Calculated properties

1. amorphous Ga-Zn oxide (Ga:Zn = 1:2), Zn atom (bonded to 5 O; 3.47 Å from the defect) at an O vacancy holding one H (charge -1; as H on metal; the missing O was bonded to 1 Ga and 2 Zn; nearest metals Zn at 1.3 Å, Zn at 2.0 Å, Ga at 2.7 Å, Ga at 3.2 Å and Ga at 3.4 Å): HSE06 on r2SCAN geometries (remark: such values missed their lab check; a learned potential made the glass; metals trap two of the electrons, and in HSE06 such forms are almost never as stable as charge +1) nuclear quadrupole coupling constant C_Q of ⁶⁷Zn -24.9 MHz
2. amorphous In-Zn mixed oxide with a molar In-to-Zn ratio of 1:5, Zn atom (bonded to 4 O; 3.90 Å from the defect) at interstitial H (charge -1; as a hydroxyl; nearest metals Zn at 2.3 Å, Zn at 2.5 Å, Zn at 2.5 Å, Zn at 2.5 Å and In at 2.8 Å): r2SCAN (remark: such values missed their lab check; a learned potential made the glass; it may ionize in a larger cell; metals trap two of the electrons, and in HSE06 such forms are almost never as stable as charge +1; includes a lasting rearrangement of the glass) nuclear quadrupole coupling constant C_Q of ⁶⁷Zn 15.4 MHz, EFG asymmetry parameter η 0.27